Computed values

r2SCAN+U run on KFeMo2O8 [P-3m1] finished: bulk modulus = 41 GPa
HSEsol run on tetragonal Ba₂S₃ [I4₁md, tetragonal] finished: calculated least direct gap = 2.53 eV, calculated band gap with spin-orbit coupling = 2.52 eV, density = 4.43 g/cm³, energy above competing phases = 44 meV/atom [experimental value: density 4.13 g/cm³ (single crystal, X-ray density, X-ray diffraction)]
r2SCAN+rVV10, against HSE06's band edges run on tetragonal Cd₃Hg₂SeS₄ [I4̄m2, tetragonal], Cu incorporated on the Cd sublattice (Cu_Cd) finished: defect's acceptor level, above the valence-band top = 0.59 eV, defect's deepest level, from the nearer band edge = 0.45 eV, peak of the defect's emission = 0.27 eV, defect's classical barrier to capture = 0.11 eV
r2SCAN run on rhombohedral Ni₃O₈ [R3̄, rhombohedral] finished: formation energy = -0.55 eV per atom
HSE06 run on hexagonal CaAl₂O₄ (monocalcium aluminate) [P6₃22, hexagonal] finished: calculated least direct gap = 5.11 eV
r2SCAN run on trigonal Cd₂PbCl₆ [P3̄1m, trigonal] finished: bulk modulus = 38 GPa
DD-r2SCANH with spin-orbit coupling run on tetragonal Zn₄O₃S [I4̄2m, tetragonal] finished: calculated band gap = 2.96 eV
r2SCAN run on trigonal Ta₄Sr₂Ba₃O₁₅ [P3̄m1, trigonal] finished: density = 7.72 g/cm³, cohesive energy = 6.80 eV/atom